Calculated properties

Q: What does anisotropic Eliashberg theory in r2SCAN give for CuBe4 in P21/m?
A: The anisotropic Migdal–Eliashberg critical temperature Tc (r²SCAN, SOC-corrected where applicable) is 1.6 K.